Computed values

formula, space group, theory, result
LiCa2LaTe4, P2/m, r2SCAN+rVV10, EFG tensor eigenvalue Vzz for Li 0.017 ×10²¹ V/m²; EFG asymmetry parameter η at the Li site 0.28; absolute value of the nuclear quadrupole coupling constant of lithium 0.016 MHz; maximum lithium nuclear quadrupole resonance (NQR) frequency 0.008 MHz; EFG tensor eigenvalue Vzz for La -4.62 ×10²¹ V/m²; EFG asymmetry parameter η at the La site 0.06
VTl₂Cl₅F, No. 107, r2SCAN+U+rVV10, EFG tensor eigenvalue Vzz for Tl 3.40 ×10²¹ V/m²; EFG asymmetry parameter η at the Tl site 0.92; EFG tensor eigenvalue Vzz for V 3.33 ×10²¹ V/m²; EFG asymmetry parameter η at the V site 0.00; absolute value of the nuclear quadrupole coupling constant of vanadium 4.19 MHz; maximum vanadium nuclear quadrupole resonance (NQR) frequency 0.898 MHz
C₁₆H₁₃BrO₂S, No. 2, r2SCAN+rVV10, EFG tensor eigenvalue Vzz for S -19.5 ×10²¹ V/m²; EFG asymmetry parameter η at the S site 0.20; absolute value of the nuclear quadrupole coupling constant of sulfur 32.6 MHz; maximum sulfur nuclear quadrupole resonance (NQR) frequency 16.4 MHz; EFG tensor eigenvalue Vzz for Br 73.7 ×10²¹ V/m²; EFG asymmetry parameter η at the Br site 0.13
YbLaO₃ perovskite, -, r²SCAN, EFG tensor eigenvalue Vzz for La -15.3 ×10²¹ V/m²; EFG asymmetry parameter η at the La site 0.57; absolute value of the nuclear quadrupole coupling constant of lanthanum 76.1 MHz; maximum lanthanum nuclear quadrupole resonance (NQR) frequency 15.8 MHz
LiTl3Te2Se6, C2/m, r2SCAN+rVV10, EFG tensor eigenvalue Vzz for Li -0.027 ×10²¹ V/m²; EFG asymmetry parameter η at the Li site 0.03; absolute value of the nuclear quadrupole coupling constant of lithium 0.026 MHz; maximum lithium nuclear quadrupole resonance (NQR) frequency 0.013 MHz; EFG tensor eigenvalue Vzz for Te -3.29 ×10²¹ V/m²; EFG asymmetry parameter η at the Te site 0.11
Al₃Fe₈Hf, No. 156, r²SCAN, EFG tensor eigenvalue Vzz for Hf -3.56 ×10²¹ V/m²; EFG asymmetry parameter η at the Hf site 0.00; absolute value of the nuclear quadrupole coupling constant of hafnium 290 MHz; maximum hafnium nuclear quadrupole resonance (NQR) frequency 62.2 MHz
Hf2CoNi6, C2/m, r²SCAN, EFG tensor eigenvalue Vzz for Hf 9.06 ×10²¹ V/m²; EFG asymmetry parameter η at the Hf site 0.16; absolute value of the nuclear quadrupole coupling constant of hafnium 739 MHz; maximum hafnium nuclear quadrupole resonance (NQR) frequency 158 MHz; EFG tensor eigenvalue Vzz for Co -0.37 ×10²¹ V/m²; EFG asymmetry parameter η at the Co site 0.62
MnNa₂Br₂Cl₂, No. 65, r2SCAN+U+rVV10, EFG tensor eigenvalue Vzz for Cl 3.37 ×10²¹ V/m²; EFG asymmetry parameter η at the Cl site 0.06; absolute value of the nuclear quadrupole coupling constant of chlorine 6.66 MHz; maximum chlorine nuclear quadrupole resonance (NQR) frequency 3.33 MHz
PtLaGe₃, No. 10, r²SCAN, EFG tensor eigenvalue Vzz for La 2.58 ×10²¹ V/m²; EFG asymmetry parameter η at the La site 0.71; absolute value of the nuclear quadrupole coupling constant of lanthanum 12.9 MHz; maximum lanthanum nuclear quadrupole resonance (NQR) frequency 2.61 MHz
KBaGaF6, P312, r²SCAN, EFG tensor eigenvalue Vzz for K 3.19 ×10²¹ V/m²; EFG asymmetry parameter η at the K site 0.00; absolute value of the nuclear quadrupole coupling constant of potassium 4.65 MHz; maximum potassium nuclear quadrupole resonance (NQR) frequency 2.33 MHz; EFG tensor eigenvalue Vzz for Ba 0.109 ×10²¹ V/m²; EFG asymmetry parameter η at the Ba site 0.00
PtLa₃N, No. 62, r²SCAN, EFG tensor eigenvalue Vzz for N -0.26 ×10²¹ V/m²; EFG asymmetry parameter η at the N site 0.75; absolute value of the nuclear quadrupole coupling constant of nitrogen 0.128 MHz; maximum nitrogen nuclear quadrupole resonance (NQR) frequency 0.120 MHz
BaZn4Sn12, Im-3, r²SCAN, EFG tensor eigenvalue Vzz for Ba 0.00 ×10²¹ V/m²; EFG tensor eigenvalue Vzz for Zn 1.88 ×10²¹ V/m²; EFG asymmetry parameter η at the Zn site 0.00; absolute value of the nuclear quadrupole coupling constant of zinc 5.55 MHz; maximum zinc nuclear quadrupole resonance (NQR) frequency 1.66 MHz; EFG tensor eigenvalue Vzz for Sn -10.2 ×10²¹ V/m²
Rb2SiCl5F, I4mm, r2SCAN+rVV10, EFG tensor eigenvalue Vzz for F 13.2 ×10²¹ V/m²; EFG asymmetry parameter η at the F site 0.00
AlZr₃Hf₃Sb₂, No. 189, r²SCAN, EFG tensor eigenvalue Vzz for Sb 1.85 ×10²¹ V/m²; EFG asymmetry parameter η at the Sb site 0.00; absolute value of the nuclear quadrupole coupling constant of antimony 24.3 MHz; maximum antimony nuclear quadrupole resonance (NQR) frequency 7.30 MHz
Ni₂La₅Si, No. 140, r²SCAN, EFG tensor eigenvalue Vzz for Ni -4.89 ×10²¹ V/m²; EFG asymmetry parameter η at the Ni site 0.03; absolute value of the nuclear quadrupole coupling constant of nickel 19.1 MHz; maximum nickel nuclear quadrupole resonance (NQR) frequency 9.58 MHz; EFG tensor eigenvalue Vzz for Si -1.24 ×10²¹ V/m²; EFG asymmetry parameter η at the Si site 0.00
AlMnGe, No. 38, r²SCAN, EFG tensor eigenvalue Vzz for Mn -5.80 ×10²¹ V/m²; EFG asymmetry parameter η at the Mn site 0.06; absolute value of the nuclear quadrupole coupling constant of manganese 46.2 MHz; maximum manganese nuclear quadrupole resonance (NQR) frequency 13.9 MHz
FeNbO4, Pnc2, r2SCAN+U, EFG tensor eigenvalue Vzz for Fe 1.84 ×10²¹ V/m²; EFG asymmetry parameter η at the Fe site 0.74; EFG tensor eigenvalue Vzz for Nb 10.5 ×10²¹ V/m²; EFG asymmetry parameter η at the Nb site 0.52; absolute value of the nuclear quadrupole coupling constant of niobium 80.9 MHz; maximum niobium nuclear quadrupole resonance (NQR) frequency 13.2 MHz
LaYGe, I4/mmm, r²SCAN, EFG tensor eigenvalue Vzz for Ge -2.11 ×10²¹ V/m²; EFG asymmetry parameter η at the Ge site 0.00; absolute value of the nuclear quadrupole coupling constant of germanium 10.0 MHz; maximum germanium nuclear quadrupole resonance (NQR) frequency 1.67 MHz
Sn₂VTa₅, No. 115, r²SCAN, EFG tensor eigenvalue Vzz for V -3.35 ×10²¹ V/m²; EFG asymmetry parameter η at the V site 0.00; absolute value of the nuclear quadrupole coupling constant of vanadium 4.21 MHz; maximum vanadium nuclear quadrupole resonance (NQR) frequency 0.903 MHz; EFG tensor eigenvalue Vzz for Sn 1.91 ×10²¹ V/m²; EFG asymmetry parameter η at the Sn site 0.45
MgCuAg₂F₆, No. 14, r2SCAN+U, EFG tensor eigenvalue Vzz for Ag 2.90 ×10²¹ V/m²; EFG asymmetry parameter η at the Ag site 0.90; EFG tensor eigenvalue Vzz for Cu 29.7 ×10²¹ V/m²; EFG asymmetry parameter η at the Cu site 0.03; absolute value of the nuclear quadrupole coupling constant of copper 158 MHz; maximum copper nuclear quadrupole resonance (NQR) frequency 79.1 MHz
ordered SrIn₁.₅Al₀.₅, No. 156, r²SCAN, EFG tensor eigenvalue Vzz for Al 0.97 ×10²¹ V/m²; EFG asymmetry parameter η at the Al site 0.00; absolute value of the nuclear quadrupole coupling constant of aluminum 3.43 MHz; maximum aluminum nuclear quadrupole resonance (NQR) frequency 1.03 MHz
Cu₄RhZr₅, No. 123, r²SCAN, EFG tensor eigenvalue Vzz for Rh -3.60 ×10²¹ V/m²; EFG asymmetry parameter η at the Rh site 0.00
GaScMgCl₆, No. 163, r2SCAN+rVV10, EFG tensor eigenvalue Vzz for Mg 0.00 ×10²¹ V/m²; EFG tensor eigenvalue Vzz for Sc 0.111 ×10²¹ V/m²; EFG asymmetry parameter η at the Sc site 0.00; absolute value of the nuclear quadrupole coupling constant of scandium 0.593 MHz; maximum scandium nuclear quadrupole resonance (NQR) frequency 0.127 MHz; EFG tensor eigenvalue Vzz for Ga -0.46 ×10²¹ V/m²
Sn₄Pd₃RhSr₂, No. 115, r²SCAN, EFG tensor eigenvalue Vzz for Sr 0.99 ×10²¹ V/m²; EFG asymmetry parameter η at the Sr site 0.64; absolute value of the nuclear quadrupole coupling constant of strontium 7.27 MHz; maximum strontium nuclear quadrupole resonance (NQR) frequency 1.17 MHz; EFG tensor eigenvalue Vzz for Rh -1.64 ×10²¹ V/m²; EFG asymmetry parameter η at the Rh site 0.00